Simulation summary

We ran PET-OMat-S (machine-learned potential) on orthorhombic ordered Sn0.2Ge0.8 (space group Imma) and found that its bulk modulus is 50 GPa.

When tetragonal TiIrRhSn (space group I-4m2) is calculated with SevenNet-0 (machine-learned potential), the bulk modulus is 180 GPa.

When fcc Ir (space group Fm-3m) is calculated with DFT (r2SCAN), the bulk modulus is 379 GPa. Experiment gives it a bulk modulus of 364 GPa.

When triclinic PbB2ZrS3O3 (space group P1) is calculated with DFT-PBEsol, the bulk modulus is 41 GPa.

We ran DFT-PBEsol on Be3Zn5S8 (space group P3m1) and found that its bulk modulus is 84 GPa.

When orthorhombic ordered BaZn2Al0.5Ga0.5In (space group Amm2) is calculated with DFT-PBEsol, the bulk modulus is 51 GPa.

We ran SG4 on monoclinic Ba3SrCa2F6 (space group C2/m) and found that its bulk modulus is 38 GPa.

When HfZrCB (space group P4/mmm) is calculated with DFT (LDA), the bulk modulus is 217 GPa.

We ran DFT-PBEsol on orthorhombic SrPtO3 (space group Cmcm) and found that its bulk modulus is 160 GPa.

When monoclinic Mg2NaInSe4 (space group Cm) is calculated with PET-MAD-S 1.6 (machine-learned potential), the bulk modulus is 36 GPa.

When hexagonal Ca3Zn (space group P-6m2) is calculated with hybrid DFT (HSE06), the bulk modulus is 19 GPa.

When tetragonal Cu2PdZn4 (space group I4/mmm) is calculated with DFT-PBEsol, the bulk modulus is 123 GPa.